We ran HSE06+D3 on Ti(NO3)4 (P21/c) and found that its theoretical band gap is 4.78 eV. We ran r2SCAN+rVV10 on SnSi7 (P-43m) and found that its formation energy is 0.08 eV per atom.